Sr$_{3}$GaN$_{3}$(0001) [P6$_{3}$/m] on top of CeO$_{2}$(111) [Fm-3m] by r²SCAN+rVV10 -> work of separation 1.06 J/m², shortest distance across 2.08 Å, interface dipole -1.05 eV
Fm-3m BaO(100) on I-42d CuAlTe2(001) by r²SCAN+rVV10 -> work of separation 0.352 J/m², shortest distance across 2.37 Å, interface dipole -2.08 eV
Cu$_{3}$Sn(001) [Pmmn] on top of Pb$_{2}$ZrTiO$_{6}$(100) [I4mm] [perovskite (110)] by r²SCAN+rVV10 -> shortest distance across 2.00 Å
Ti$_{4}$ZnN$_{2}$ (Cmcm) by r²SCAN+rVV10 -> work of adhesion to Cu(111) by r2SCAN+rVV10 3.13 J/m²
TaMoN(001) [P4/nmm] on top of PbS(100) [Fm-3m] by r²SCAN+rVV10 (remark: this method failed a lab check: work of separation) -> work of separation 1.22 J/m²
W$_{2}$C(010) [Pbcn] on top of Ba$_{2}$PCl(0001) [R-3m] by r²SCAN+rVV10 -> shortest distance across 2.48 Å, interface dipole 0.549 eV
MnCoGa (P-3m1) by r²SCAN -> bulk modulus 129 GPa
TlInS$_{2}$(0001) [P6$_{3}$/mmc]/NaInS$_{2}$(10-11) [R-3m] junction by r²SCAN+rVV10 with HSE06 band edges -> valence offset (film less substrate) 1.50 eV, conduction offset (film less substrate) -0.523 eV